DFT results

Crystal & Case & Functional & Remark & Result \\
\hline
Zn,W-codoped polar orthorhombic Hf₀.₅Zr₀.₅O₂ (Pca2₁) with 3.12% Zn and 3.12% W on the cation sites & no applied stress, random alloy modelled by one Hf₁₅Zr₁₅ZnWO₆₄ SQS, single-domain, axis convention: 1 the longest axis, 3 parallel to P on the fluorite-referenced branch & r²SCAN & not checked against measurements & piezoelectric charge constant d33 -1.9 pm/V; piezoelectric charge constant d31 -6.9 pm/V; piezoelectric charge constant d32 -2.1 pm/V; piezoelectric charge constant d15 -4.9 pm/V; piezoelectric charge constant d24 7.3 pm/V; clamped-film piezoelectric coefficient d33,f along c -4.18 pm/V \\
polar o-HfO₂ co-doped with cation-site Gd (12.5%) and anion-site F (6.25%) & no applied stress, random alloy modelled by one Hf₂₈Gd₄O₆₀F₄ SQS, single-domain, axis convention: 1 the longest axis, 3 parallel to P on the fluorite-referenced branch & GGA-PBEsol & not checked against measurements & piezoelectric charge constant d33 -2.1 pm/V; piezoelectric charge constant d31 -1.5 pm/V; piezoelectric charge constant d32 -1.7 pm/V; piezoelectric charge constant d15 -1.6 pm/V; piezoelectric charge constant d24 8.4 pm/V; clamped-film piezoelectric coefficient d33,f along c -3.18 pm/V \\
vacancy-compensated ZrO₂:Al (space group Pca21, 12.5 at.% Al on a cation basis, 3.12% of O sites empty, dopants filling neighboring cation planes ⊥ c in turn) & fully relaxed (zero stress), Zr₂₈Al₄O₆₂ supercell, single ferroelectric domain, Voigt axes 1 ∥ long lattice vector and 3 ∥ P counted from fluorite & DFT-LDA & not checked against measurements; uncertain, as one strain is very soft & piezoelectric charge constant d33 -2.3 pm/V; piezoelectric charge constant d31 0.3 pm/V; piezoelectric charge constant d32 -3.4 pm/V; piezoelectric charge constant d15 -1.3 pm/V; piezoelectric charge constant d24 20.5 pm/V \\
wurtzite GaN doped with 8.33% Cr on the cation sites & zero stress, single Ga₄₄Cr₄N₄₈ SQS, monodomain state & r²SCAN & the same calculation in r2SCAN+rVV10 missed its lab check; the gap is narrow, which makes responses unsure & piezoelectric charge constant d33 2.8 pm/V; piezoelectric charge constant d31 -1.4 pm/V; piezoelectric charge constant d15 -2.6 pm/V; clamped-film piezoelectric coefficient d33,f along c 2.08 pm/V \\
Ge,Ce-codoped polar orthorhombic Hf₀.₅Zr₀.₅O₂ (Pca2₁) with 6.25% Ge and 6.25% Ce on the cation sites & no applied stress, random alloy modelled by one Hf₁₄Zr₁₄Ge₂Ce₂O₆₄ SQS, single-domain, axis convention: 1 the longest axis, 3 parallel to P on the fluorite-referenced branch & DFT-LDA & not checked against measurements; uncertain, as one strain is very soft & piezoelectric charge constant d33 -4.1 pm/V; piezoelectric charge constant d31 -1.5 pm/V; piezoelectric charge constant d32 -2.7 pm/V; piezoelectric charge constant d15 -2.1 pm/V; piezoelectric charge constant d24 13.2 pm/V \\
ZnO (wurtzite), Na content 16.7% and B content 16.7% of cation sites & zero stress, single Zn₃₂Na₈B₈O₄₈ SQS, monodomain state & HSE & the same calculation in r2SCAN+rVV10 missed its lab check & piezoelectric charge constant d33 12.6 pm/V; piezoelectric charge constant d31 -4.2 pm/V; piezoelectric charge constant d15 -8.3 pm/V; clamped-film piezoelectric coefficient d33,f along c 9.21 pm/V \\
polar orthorhombic (Pca21) Hf0.5Zr0.5O2 with Ca on 3.12% of the cation sites and Ta on 6.25% of the cation sites & stress-free, one quasi-random Zr15Hf14Ta2CaO64 cell, single domain, axis 1 the long one and 3 along the polarization as counted from fluorite & DFT-LDA & not checked against measurements & piezoelectric charge constant d33 -2.9 pm/V; piezoelectric charge constant d31 -1.2 pm/V; piezoelectric charge constant d32 -2.3 pm/V; piezoelectric charge constant d15 -1.5 pm/V; piezoelectric charge constant d24 8.7 pm/V; clamped-film piezoelectric coefficient d33,f along c -4.15 pm/V \\
polar orthorhombic (Pca21) Hf0.75Zr0.25O2 with Mg on 6.25% of the cation sites and compensating vacancies on 3.12% of the O sites & stress-free, one quasi-random Hf23Zr7Mg2O62 cell, single domain, axis 1 the long one and 3 along the polarization as counted from fluorite & DFT-LDA & not checked against measurements & piezoelectric charge constant d33 -1.7 pm/V; piezoelectric charge constant d31 0.5 pm/V; piezoelectric charge constant d32 -2.2 pm/V; piezoelectric charge constant d15 1.0 pm/V; piezoelectric charge constant d24 9.9 pm/V; clamped-film piezoelectric coefficient d33,f along c -2.31 pm/V \\
polar orthorhombic (Pca21) HfO2 with Ag on 6.25% of the cation sites and compensating vacancies on 4.69% of the O sites & stress-free, one quasi-random Hf30Ag2O61 cell, single domain, axis 1 the long one and 3 along the polarization as counted from fluorite & GGA-PBEsol & not checked against measurements; uncertain, as one strain is very soft & piezoelectric charge constant d33 -1.3 pm/V; piezoelectric charge constant d31 2.5 pm/V; piezoelectric charge constant d32 -3.9 pm/V; piezoelectric charge constant d15 5.1 pm/V; piezoelectric charge constant d24 13.8 pm/V \\
polar Pca2₁ phase of HfO₂ doped with C on 1.56% of anion sites and compensated by vacancies on 1.56% of O sites & fully relaxed (zero stress), Hf₃₂CO₆₂ supercell, single ferroelectric domain, Voigt axes 1 ∥ long lattice vector and 3 ∥ P counted from fluorite & DFT-LDA & not checked against measurements & piezoelectric charge constant d33 -1.8 pm/V; piezoelectric charge constant d31 -1.4 pm/V; piezoelectric charge constant d32 -1.5 pm/V; piezoelectric charge constant d15 -1.0 pm/V; piezoelectric charge constant d24 9.3 pm/V; clamped-film piezoelectric coefficient d33,f along c -2.73 pm/V \\
polar orthorhombic (Pca21) HfO2 with Se on 3.12% of the anion sites & stress-free, Hf32O62Se2 cell, single domain, axis 1 the long one and 3 along the polarization as counted from fluorite & r²SCAN+rVV10 & not checked against measurements & piezoelectric charge constant d33 -3.1 pm/V; piezoelectric charge constant d31 -0.6 pm/V; piezoelectric charge constant d32 -4.0 pm/V; piezoelectric charge constant d15 -2.3 pm/V; piezoelectric charge constant d24 9.3 pm/V; clamped-film piezoelectric coefficient d33,f along c -4.74 pm/V \\
polar orthorhombic (Pca21) HfO2 with Al on 6.25% of the cation sites and W on 3.12% of the cation sites & stress-free, one quasi-random Hf29Al2WO64 cell, single domain, axis 1 the long one and 3 along the polarization as counted from fluorite & r²SCAN+rVV10 & not checked against measurements; uncertain, as one strain is very soft & piezoelectric charge constant d33 -2.2 pm/V; piezoelectric charge constant d31 -6.4 pm/V; piezoelectric charge constant d32 -1.8 pm/V; piezoelectric charge constant d15 -5.4 pm/V; piezoelectric charge constant d24 7.4 pm/V \\
polar orthorhombic (Pca21) HfO2 with Y on 6.25% of the cation sites and Mo on 3.12% of the cation sites & stress-free, one quasi-random Hf29Y2MoO64 cell, single domain, axis 1 the long one and 3 along the polarization as counted from fluorite & HSE & not checked against measurements & piezoelectric charge constant d33 -1.8 pm/V; piezoelectric charge constant d31 -7.0 pm/V; piezoelectric charge constant d32 -1.9 pm/V; piezoelectric charge constant d15 -4.8 pm/V; piezoelectric charge constant d24 5.8 pm/V; clamped-film piezoelectric coefficient d33,f along c -3.96 pm/V \\
GaN (wurtzite), Li content 4.17% and Ta content 4.17% of cation sites & zero stress, single Ga₄₄Li₂Ta₂N₄₈ SQS, monodomain state & GGA-PBEsol & the same calculation in r2SCAN+rVV10 missed its lab check & piezoelectric charge constant d33 3.4 pm/V; piezoelectric charge constant d31 -1.6 pm/V; piezoelectric charge constant d15 -3.2 pm/V; clamped-film piezoelectric coefficient d33,f along c 2.47 pm/V \\
Sc,W-codoped polar orthorhombic ZrO₂ (Pca2₁) with 6.25% Sc and 3.12% W on the cation sites & no applied stress, random alloy modelled by one Zr₂₉Sc₂WO₆₄ SQS, single-domain, axis convention: 1 the longest axis, 3 parallel to P on the fluorite-referenced branch & DFT-LDA & not checked against measurements & piezoelectric charge constant d33 -3.5 pm/V; piezoelectric charge constant d31 -1.5 pm/V; piezoelectric charge constant d32 -2.8 pm/V; piezoelectric charge constant d15 -2.5 pm/V; piezoelectric charge constant d24 9.0 pm/V; clamped-film piezoelectric coefficient d33,f along c -4.95 pm/V \\
ZrO₂ (polar orthorhombic, Pca2_1) co-doped with Y on 3.12% and Gd on 3.12% of cation sites, with charge-compensating vacancies on 1.56% of the O sublattice & no applied stress, random alloy modelled by one Zr₃₀YGdO₆₃ SQS, single-domain, axis convention: 1 the longest axis, 3 parallel to P on the fluorite-referenced branch & DFT-LDA & not checked against measurements & piezoelectric charge constant d33 -3.7 pm/V; piezoelectric charge constant d31 0.6 pm/V; piezoelectric charge constant d32 -3.4 pm/V; piezoelectric charge constant d15 -1.1 pm/V; piezoelectric charge constant d24 9.4 pm/V; clamped-film piezoelectric coefficient d33,f along c -4.65 pm/V \\